Simulation summary

| crystal | symmetry | case | method | result |
|---|---|---|---|---|
| (10-10) C1 Re2 surface | #194 | 9.9 Å thin film | PBE | mean distance to the nearest neighbour 2.124 Å; distance between the film's outermost nuclei 8.010 Å; shortest distance between two atoms 2.081 Å |
| Cd1 Mg1 S1 Se1 | #25 | As-on-S substitution, on 1 of 8 sublattice sites | PBEsol | substitution energy 2.79 eV |